Computed values

Calculations on orthorhombic ClF₆NbRb₂ in Fmm2 with r2SCAN+rVV10 yield a density of 3.05 g/cm³, an energy above competing phases of 31 meV/atom and a cohesive energy of 4.67 eV/atom. Calculations on ThAsSe in P4/nmm with r2SCAN yield a density of 8.74 g/cm³, an energy above competing phases of 9 meV/atom, a cohesive energy of 5.42 eV/atom and a states at Fermi level of 0.32 per eV per atom. Calculations on orthorhombic Mg₁₃Ni₂Sn₂ in Immm with r2SCAN yield a density of 3.13 g/cm³, a cohesive energy of 2.31 eV/atom and a states at Fermi level of 0.379 per eV per atom. With r2SCAN+U, we obtain for hexagonal Cl₃CsNi in P6₃/mmc a density of 3.65 g/cm³ and an energy above competing phases of -58 meV/atom. Calculations on cubic Ir₃Mn in Pm3̄m with r2SCAN yield a density of 18.83 g/cm³, a cohesive energy of 6.37 eV/atom and a states at Fermi level of 0.95 per eV per atom. With PBEsol, we obtain for orthorhombic AuTm in Cmcm a density of 13.82 g/cm³ and a states at Fermi level of 0.67 per eV per atom. Calculations on NdMg3Pt3In3 in P-6m2 with r2SCAN yield a density of 9.08 g/cm³ and a states at Fermi level of 0.394 per eV per atom. Calculations on orthorhombic BaF₄Mn in Cmc2₁ with r2SCAN+U+rVV10 yield a density of 4.76 g/cm³ and an energy above competing phases of 0 meV/atom. Experiment gives BaF4Mn (Cmc21) a density of 4.72 g/cm³ (orthorhombic, direct measurement). With PBE, we obtain for hexagonal In₂P₂Sr in P6₃/mmc a density of 4.68 g/cm³, an energy above competing phases of -52 meV/atom and a cohesive energy of 3.26 eV/atom. Calculations on NaNiMoF6 in R3 with r2SCAN+U yield a density of 4.00 g/cm³. With r2SCAN, we obtain for orthorhombic BCaH₅ in Pmn2₁ a density of 1.42 g/cm³, an energy above competing phases of 38 meV/atom and a cohesive energy of 3.27 eV/atom. Calculations on monoclinic C₆H₂O₂Cl₄ in P2₁/c with r2SCAN+D4 yield a density of 2.04 g/cm³ and an energy above competing phases of 164 meV/atom. Calculations on monoclinic Cs₂CuO₃ in C2/c with r2SCAN yield a density of 4.30 g/cm³ and a cohesive energy of 3.17 eV/atom. Calculations on Ba3MgO4 in P21/m with r2SCAN yield a density of 5.77 g/cm³ and a cohesive energy of 5.13 eV/atom. With PBE, we obtain for orthorhombic HfK₂S₃ in Cmc2₁ a density of 3.31 g/cm³, an energy above competing phases of -179 meV/atom and a cohesive energy of 4.39 eV/atom. With r2SCAN, we obtain for hexagonal BNi₆P₂ in P6̄ a density of 7.74 g/cm³, an energy above competing phases of 46 meV/atom, a cohesive energy of 4.97 eV/atom and a states at Fermi level of 0.23 per eV per atom.